Simulation summary

HfCp(NMe2)3 adsorbed on α-cristobalite SiO2(101) with 4.9 F per nm² (associative (non-dissociative) adsorption at 0.61 nm⁻²) was studied in rev-vdW-DF2//r2SCAN+rVV10 (remark: not checked against measurements), where its adsorption energy E_ads (negative = exothermic) equals -0.52 eV.

The etch step *RuF3 + *F → RuF4(g) (the Ru is an adatom, and takes F from the terrace) on RuAl(110) with 9.0 F per square nanometre adsorbed on its terrace (1.00 nm² slab cell) was studied in rev-vdW-DF2//r2SCAN+rVV10 (remark: not checked against measurements; its electronic state is in doubt; other bonds change too; r2SCAN+rVV10's magnetism here may be an artefact; the initial surface has a lower form; the open-shell product is less sure), where its net reaction energy after product desorption equals 4.74 eV.

Within DD-PBE0 on HSE06 geometries, the N_{O}–Sr_{Hf} complex in ferroelectric orthorhombic hafnium(IV) oxide (charge 0, spin 1/2, on the O site with 3 Hf at a mean 2.10 Å, about C1 symmetry, nucleus: O with 1 N at 1.38 Å and 4 Hf at 2.25 to 2.66 Å, 1.38 Å from the atom with the most spin) (remark: the electron may be partly the host's own) is found to have an a_iso(¹⁷O) of -13.1 MHz, an A_dip(¹⁷O) (A∥ = A_iso + 2A_dip) of -26.7 MHz, an oxygen-17 quadrupole coupling constant (QCC) of -11.7 MHz and a N↑ − N↓ in the atom's Voronoi cell of 0.146 electrons.

Within PBEsol ΔSCF on r2SCAN+rVV10 geometries, a Cl atom (in Cl4HMo; bonded to Mo; 2.3 Å above the adsorbate-free surface's top heavy atom; one of 3 alike) of reacted MoOCl4 (split into Cl4Mo (on H) and O (on Si)) on H/Si(100)-(2×1) (1 ML, one H per dimer atom) (coverage = 0.85/nm2) (remark: not checked against measurements; other products may be lower) is found to have a Cl 2p3/2 XPS chemical shift referenced to the Cl atom bonded to Mo in the free MoOCl4 molecule of -2.07 eV.